Calculated properties

With harmonic transition-state theory on optB88-vdW//rev-vdW-DF2, we obtain for the surface reaction CH3C(CH)O_ads → CH3CO_ads + CH_ads over Ru(0001) (remark: the same calculation in rev-vdW-DF2 missed its lab check on barriers) a log10 k_fwd (s⁻¹) at 200 °C of 7.4, a log10 k_fwd (s⁻¹) at 300 °C of 8.2, a log10 k_fwd (s⁻¹) at 400 °C of 8.8 and a log10 of the reverse rate coefficient in s⁻¹ per surface site at 300 °C, for unit coverages of the reacting species of 5.3.

Calculations on the surface reaction CH2CHCCH_ads → CH2CHCC_ads + H_ads on single-crystal Mo(110) with harmonic transition-state theory on optB88-vdW//rev-vdW-DF2 (remark: the same calculation in rev-vdW-DF2 missed its lab check on barriers) yield a log10 k_fwd (s⁻¹) at 200 °C of 2.2, a log10 k_fwd (s⁻¹) at 300 °C of 4.2, a log10 k_fwd (s⁻¹) at 400 °C of 5.6, a log10 of the reverse rate coefficient in s⁻¹ per surface site at 300 °C, for unit coverages of the reacting species of 3.2 and a log10 of the reactive sticking coefficient at 300 °C of 0.0.